Task: estimate the r2SCAN+rVV10 result for RbAl(NH2)4 [P4/n].
Answer: basal-plane hole effective mass 10 mₑ and hole eff. mass (c direction) 1.9 mₑ

Q: What does r2SCAN+rVV10 give for C9H14O5 [P21]?
A: The hole effective mass along [010] is 19 mₑ and the hole mass 2° off [10−1] is 20 mₑ.

Q: What does r2SCAN+rVV10 give for C8H8Br2CoN2S2 [C2/c]?
A: The hole mass 9° off the a-axis is 6.5 mₑ and the hole effective mass m_h* at 9° from the (001) normal is 14 mₑ.

Task: estimate the r2SCAN+rVV10 result for ScAlSe3 [Ama2].
Answer: m_h* along a 0.25 mₑ, hole eff. mass (c direction) 1.2 mₑ and hole effective mass along [010] 5.6 mₑ

Q: What does r2SCAN+rVV10 give for NaRaPS4 [P21/m]?
A: The hole effective mass along [010] is 0.52 mₑ, the hole mass 20° off [10−1] is 2.2 mₑ and the hole mass 5° off [101] is 11 mₑ.

Task: estimate the DFT (r2SCAN) result for BaSrGdNbO6 [P-1].
Answer: hole effective mass m_h* at 8° from [010] 2.3 mₑ, hole mass 20° off [10−1] 2.5 mₑ and hole mass 4° off [101] 3.0 mₑ

Q: What does r2SCAN+rVV10 give for Cs2MgZnP2 [Ibam]?
A: The hole eff. mass (c direction) is 0.50 mₑ, the m_h* along a is 0.56 mₑ and the hole effective mass along [010] is 29 mₑ.

Task: estimate the DFT (r2SCAN) result for BaSc(AsO4)2 [C2/m].
Answer: m_h* along a 1.6 mₑ and hole effective mass along [010] 1.8 mₑ

Task: estimate the r2SCAN+U result for MnZrSnO6 [P42nm].
Answer: basal-plane hole effective mass 1.8 mₑ and hole eff. mass (c direction) 2.0 mₑ

Task: estimate the r2SCAN+rVV10 result for Ba2CdUS6 [C2/m].
Answer: hole effective mass along [010] 0.78 mₑ, m_h at 4° to [001] 1.4 mₑ and m_h* (4° from a*) 13 mₑ

Task: estimate the r2SCAN+U result for nickel metasilicate (NiSiO3) [C2/c].
Answer: hole eff. mass (c direction) 1.6 mₑ and hole effective mass along [010] 3.4 mₑ

Q: What does r2SCAN+rVV10 give for SrSnSe2 [P21/c]?
A: The m_h at 2° to [001] is 0.24 mₑ, the hole effective mass along [010] is 0.29 mₑ and the m_h* (2° from a*) is 0.32 mₑ.

Task: estimate the DFT (r2SCAN) result for gadolinium scandate (GdScO3) [Pnma].
Answer: hole effective mass along [010] 1.1 mₑ, hole eff. mass (c direction) 4.6 mₑ and m_h* along a 4.7 mₑ

Task: estimate the r2SCAN+rVV10 result for WMo2Te4Se2 [P3m1].
Answer: basal-plane hole effective mass 0.87 mₑ

Task: estimate the r2SCAN+rVV10 result for C12H9ClN2O4S [Cc].
Answer: m_h at 5° to [001] 9.0 mₑ, hole effective mass along [010] 9.1 mₑ and m_h* (5° from a*) 34 mₑ

Q: What does DFT (r2SCAN) give for Rb2Li2HfO4 [C2/m]?
A: The m_h* normal to the bc plane is 1.9 mₑ, the hole effective mass along [010] is 3.8 mₑ and the hole eff. mass (c direction) is 5.5 mₑ.

Q: What does DFT (r2SCAN) give for PbP2O7 [P21]?
A: The m_h* (8° from a*) is 5.3 mₑ, the hole effective mass along [010] is 9.4 mₑ and the m_h at 8° to [001] is 14 mₑ.

Q: What does r2SCAN+rVV10 give for (NO)(BrF4) [I4cm]?
A: The basal-plane hole effective mass is 9.1 mₑ and the hole eff. mass (c direction) is 19 mₑ.

Task: estimate the DFT (r2SCAN) result for Rb2VOF5 [I4mm].
Answer: basal-plane hole effective mass 26 mₑ and hole eff. mass (c direction) 14 mₑ

Task: estimate the DFT (r2SCAN) result for Sr2RhO3 [Immm].
Answer: m_h* along a 0.30 mₑ and hole effective mass along [010] 2.9 mₑ

Task: estimate the DFT (r2SCAN) result for wurtzite aluminum arsenide.
Answer: basal-plane hole effective mass 0.73 mₑ and hole eff. mass (c direction) 1.1 mₑ

Q: What does DFT (r2SCAN) give for Hf2Pt2AlSb [I-42d]?
A: The basal-plane hole effective mass is 1.0 mₑ and the hole eff. mass (c direction) is 1.1 mₑ.

Task: estimate the DFT (r2SCAN) result for Na2HoSbS4 [P2/m].
Answer: hole mass 6° off the a-axis 0.26 mₑ, hole effective mass along [010] 1.5 mₑ and hole effective mass m_h* at 6° from the (001) normal 1.6 mₑ

Task: estimate the r2SCAN+rVV10 result for C12H14Br2CdN2 [P21/c].
Answer: m_h* along a 0.44 mₑ